First-principles data

* VZnCd2In3 [C2/m]: DFT-HSE06 density of states within about 0.2 eV of the Fermi energy 0.290 states/eV per atom
* C6H15Cl3CuN2O [No. 33], 1 GPa: HSE06+D3(BJ) calculated VBM–CBM gap 3.26 eV
* Ga4CO4 [Cmc21]: PBEsol+D3(BJ) (remark: doubtful: it includes the strain energy of another functional's geometry) ΔEf -1.38 eV atom⁻¹
* Fe3C2 [No. 63]: DFT-r2SCAN density of states within about 0.2 eV of the Fermi energy 0.499 states/eV per atom, spin polarization near the Fermi level -61.59 %, largest local spin magnetic moment μ_spin 2.133 μ_B
* Ti2NbSb [No. 123]: PET-OMat-S (machine-learned potential) GH 55.48 GPa, Young's modulus E in the Hill approximation 144.9 GPa, C11 182.7 GPa, C12 103.7 GPa, C13 74.92 GPa, C33 248.7 GPa
* V3Si5C8 [No. 156], at the lattice parameters of Ta3Si5C8: DFT-PBEsol net magnetization 0.08 μB/atom
* zinc-blende BeS [F-43m], +2% biaxial strain in the (001) plane, other dimensions held: RS-DDH calculated minimum direct energy gap 6.920 eV
* Zr3Ru2Pt [No. 123]: vdW-DF3-opt2 (remark: doubtful) density of states within about 0.2 eV of the Fermi energy 0.664 states/eV per atom
* NbRh2Cu3Al2 [No. 156]: SevenNet-0 (machine-learned potential) ΔEf -0.37 eV atom⁻¹
* BaGe5 [No. 191]: mBEEF calculated VBM–CBM gap 0.00 eV
* InAlO3 [No. 161], -1.5% (0001) biaxial strain: DFT-r2SCAN lattice parameter a 5.064 angstrom, c-axis lattice parameter 13.48 angstrom, calculated density 6.318 g/cm3, average nearest-neighbour interatomic distance 1.914 angstrom, shortest bond length from In to its first coordination sphere 2.086 angstrom, largest In–ligand distance in the first coordination shell 2.262 angstrom
* FeAu3Cu [No. 15]: DFT-HSE06 calculated VBM–CBM gap 0.00 eV
* Ca4Ir4Ga2SiGe [No. 107]: DFT-r2SCAN V/N 20.5 Å^3/atom
* TiV2CrN4 [Imma], Imma order with 62% unlike pairs: DFT-PBEsol (remark: doubtful) calculated density 6.169 g/cm3, average nearest-neighbour interatomic distance 2.048 angstrom, lattice parameter a 5.818 angstrom, b 8.212 angstrom, c-axis lattice parameter 5.809 angstrom
* MgNbFeAl [No. 216]: DFT-PBEsol (remark: without LO-TO splitting) highest Γ-point phonon frequency 390 1/cm
* BeMg2Se2Te [P3m1]: MACE-MPA-0 (machine-learned potential) GH 23.21 GPa, Young's modulus E in the Hill approximation 60.95 GPa, C11 93.20 GPa, C12 38.98 GPa, C13 30.39 GPa, C33 102.9 GPa
* Mg4SSe2Te [No. 5]: DFT-HSE06 ΔEf -1.33 eV atom⁻¹
* RuNiGeSi [No. 4]: MACE-MPA-0 (machine-learned potential) V/N 12.9 Å^3/atom
* Ga13P2 [R-3m]: DFT-HSE06 (remark: doubtful: it includes the strain energy of another functional's geometry) ΔEf 0.03 eV atom⁻¹
* Cs2MnFeC6N6 [No. 225]: DFT-r2SCAN bulk modulus K 55 GPa
* Y3VCo8 [No. 160]: PBEsol+DMFT highest long-lived on-site d-electron moment in the paramagnetic (PM) phase 1.188 μ_B, max. d-shell μ_inst 2.340 μ_B, quasiparticle mass renormalisation 1.701
* IrNi4CuAl4 [No. 8], -3% (100) biaxial strain: DFT-PBEsol lattice parameter a 13.32 angstrom, b 3.760 angstrom, c-axis lattice parameter 4.871 angstrom, calculated density 8.569 g/cm3, average nearest-neighbour interatomic distance 2.408 angstrom, shortest bond length from Cu to its first coordination sphere 2.405 angstrom
* In4PAs2Sb [No. 82]: r2SCAN50 calculated minimum direct energy gap 2.416 eV, median ħω of optical transitions 6.149 eV
* AgErS2 [No. 166]: DFT-PBEsol calculated density 7.085 g/cm3, average nearest-neighbour interatomic distance 2.713 angstrom, lattice parameter a 3.980 angstrom, c-axis lattice parameter 17.39 angstrom, average of the 6 shortest interatomic distances from the Ag site 2.723 angstrom